Q: What does AM05 give for neutral interstitial B in rhombohedral Al3B2P5 (space group R3m, no. 160) (periodic cell with 30 atoms)?
A: The calculated gap between filled and empty levels is 0.000 eV.

Q: What does r2SCAN+D4 give for a neutral vacancy on the Bi sublattice (site 1 of 2) in trigonal Bi2Sb4SeTe8 (space group P3m1, no. 156) (periodic cell with 45 atoms)?
A: The calculated gap between filled and empty levels is 0.000 eV.

Task: estimate the AM05 result for neutral interstitial Si in rhombohedral Ge11Si (space group R3, no. 146) (periodic cell with 48 atoms).
Answer: calculated gap between filled and empty levels 0.000 eV

Task: estimate the HSE06 result for a Bi-for-Te substitution in tetragonal GaNaTe2 (space group I-42d, no. 122) (on 1 of 16 sublattice sites).
Answer: calculated gap between filled and empty levels 1.084 eV, net spin moment of the cell 1 μB and largest spin moment on one atom 0.390 μB

Task: estimate the DD-r2SCANH result for a Pd-for-In substitution in hexagonal GaInO3 (on 1 of 8 sublattice sites).
Answer: calculated gap between filled and empty levels 3.095 eV, net spin moment of the cell 1 μB and largest spin moment on one atom 0.677 μB

Task: estimate the HSE06 result for tetragonal Sn4Pd11Ta (space group P4/mmm, no. 123) (mid pair).
Answer: calculated gap between filled and empty levels 0.000 eV

Q: What does WC give for tetragonal FeAgI4 (space group I-4, no. 82) (remark: not the ground state)?
A: The calculated gap between filled and empty levels is 0.000 eV.

Task: estimate the PBE0-1/3 result for rhombohedral SnCd18Se17 (space group R3m, no. 160).
Answer: calculated gap between filled and empty levels 1.327 eV and largest spin moment on one atom 0.514 μB